Simulation summary

With PET-OMat-S (machine-learned potential), we obtain for ZnAl$_3$ [C2/m] (remark: without LO-TO splitting) an ω$_{max}$(Γ) of 301 cm⁻¹. With HSE06, we obtain for neutral H at an interstitial site in W$_3$Ge [Pm$\bar{3}$n] (32-atom supercell) a density of states N(E) averaged over approximately E$_F$ ± 0.4 eV of 0.370 states/eV per atom. With HSE06, we obtain for the (10-10) surface of LaAg3In2 [P63/mmc] (4.1 Å film) (remark: doubtful: it includes the strain energy of another functional's geometry) a γ$_{surf}$ of 0.82 J m⁻². With PET-OMAD-S (machine-learned potential), we obtain for a substitutional As impurity at the S site (site 2 of 7) in TiSn$_3$S$_7$Te [P3m1] (1-in-21 replacement) (remark: doubtful: it includes the strain energy of another functional's geometry) a substitution energy E$_{sub}$ of 1.80 eV. With HSEsol+SOC, we obtain for the (100) face of marcasite-type ruthenium dinitride (film 4.1 angstroms in thickness) a density of states N(E) averaged over approximately E$_F$ ± 0.2 eV of 0.326 states/eV per atom. With PBEsol, we obtain for the (110) face of Pt$_2$Pd$_2$Sn [C2/m] (film 10.2 angstroms in thickness) a γ$_{surf}$ of 1.91 J m⁻². With PET-OMat-S (machine-learned potential), we obtain for BaCuAsS4 [I-4] a modulus of rigidity (Hill average) of 11.41 GPa, a Hill Young's modulus E$_H$ of 30.20 GPa, an elastic stiffness coefficient c$_{11}$ of 58.69 GPa, an elastic stiffness coefficient c$_{12}$ of 22.95 GPa, an elastic stiffness coefficient c$_{13}$ of 23.50 GPa and an elastic stiffness coefficient c$_{33}$ of 25.90 GPa. With r2SCAN, we obtain for a substitutional Cl impurity at the C site (site 4 of 8) in ordered Hf$_{0.625}$Ti$_{0.375}$C [Cm] (1-in-24 replacement) a density of states N(E) averaged over approximately E$_F$ ± 0.4 eV of 0.160 states/eV per atom. With PET-OMat-S+D3(BJ) (machine-learned potential), we obtain for ordered Hg$_{0.2}$Zn$_{0.8}$S$_{0.6}$Se$_{0.4}$ [Imm2] an E$_f$ of -0.64 eV atom⁻¹. With r2SCAN+D3(BJ)-ATM, we obtain for the (100) face of La$_2$Y$_2$Ge$_2$O [I4/mmm] (film 6.8 angstroms in thickness) a γ$_{surf}$ of 1.24 J m⁻². With HSE03, we obtain for the (110) face of rock-salt zinc oxide (film 6.0 angstroms in thickness) an electron affinity (EA) of 4.70 eV. Measurements on ZnO (wurtzite, P63mc) find an electron affinity of 4.35 eV. Calculations on Ti$_6$Al$_2$C [Fm$\bar{3}$m] with PBEsol (remark: without LO-TO splitting) yield an ω$_{max}$(Γ) of 623 cm⁻¹.